Simulation summary

α-quartz SiO₂ (#154), H–Mg complex (Hᵢ–Mg_Si), charge 0, spin 1/2, about C1 symmetry, nucleus: Si with 4 O at 1.61 to 1.62 Å, 3.81 Å from the atom with the most spin
functional: DFT-HSE06
remark: the isotropic part lacks core polarization
smallest-magnitude principal value of the ²⁹Si hyperfine tensor: 16.9 MHz
middle principal silicon-29 HFC value by magnitude: 20.1 MHz
silicon-29 hyperfine interaction along the principal axis of strongest coupling: 20.2 MHz

a-InGaZnO₄ (low density, 5.24 g/cc), Zn atom (bonded to 4 O at 1.91 to 2.07 Å), pristine, quenched model 6
functional: r2SCAN with semicore states
remark: such values missed their lab check; a learned potential made the glass
⁶⁷Zn quadrupole coupling C_Q (eQV_zz/h): 36.0 MHz

monoclinic HfO₂ (#14), Re-for-Hf substitution (Re_Hf), M_tot = 1 μ_B at q = -4, M_tot = 0 μ_B at q = -5
functional: DD-r2SCAN
remark: an unsure charge correction; such values missed their lab check
relaxation energy in charge state -4, from the equilibrium geometry of charge state -5: 0.85 eV
Huang–Rhys factor on the q = -4 potential energy surface, starting from the q = -5 structure: 23
effective harmonic phonon energy of the q = -4 potential energy curve in the -4/-5 configuration coordinate diagram: 29 meV
relaxation energy in charge state -5, from the equilibrium geometry of charge state -4: 0.80 eV
Huang–Rhys factor on the q = -5 potential energy surface, starting from the q = -4 structure: 22
effective harmonic phonon energy of the q = -5 potential energy curve in the -4/-5 configuration coordinate diagram: 28 meV

CCHCC_ads on ruthenium (0001)
functional: rev-vdW-DF2
shortest adsorbate-to-substrate C–Ru bond distance: 1.95 Å
maximum C–C bond distance in the adsorbate: 1.45 Å
d(C–H) in the adsorbate: 1.09 Å

cluster of 6 Cu atoms on Si(111) terminated by a single H on each top Si atom, before reaction with the surface
functional: r2SCAN+rVV10
remark: this method missed its lab check; a larger cell may hold a lower, longer shape; rests on an intact structure that is metastable against reacting with the surface
energy of the heaped or upright form less the flat-lying form: 0.00 eV

Si-substituted Ge (Fd-3m, dopant site fraction 3.12%, dopant density 1.4×10²¹ cm⁻³), periodic charge-neutral doping, pristine r2SCAN lattice constants, SOC not included, using the L-valley conduction band edge
functional: DFT-r2SCAN
remark: not checked against measurements
rms electron–impurity matrix element times supercell volume at momentum transfer 1.11 Å⁻¹, 0.03 eV from the band edge: 20 eV Å³